r²SCAN+rVV10 predicts that a short-circuited Pt(111)/Hf0.5Zr0.5O2(111)/Pt(111) capacitor with the film in the ferroelectric Pca2_1 phase (6 cation planes thick, ordered alloy, fcc Pt strained to fit the film, abrupt single-domain model, polarization counted from cubic fluorite, with 1 O removed for each outermost cation at its top interface, polarized away from the top interface, at the interface that the polarization points toward) (remark: not checked against measurements) has a number of contacts per unit area between film O and electrode Pt atoms of 4.4 per nm², a d_min(O_film–Pt_electrode) of 2.06 Å, a mean contact distance d(O_film–Pt_electrode) of 2.07 Å, a number of contacts per unit area between film Hf and electrode Pt atoms of 15.5 per nm², a d_min(Hf_film–Pt_electrode) of 2.81 Å and a mean contact distance d(Hf_film–Pt_electrode) of 3.30 Å.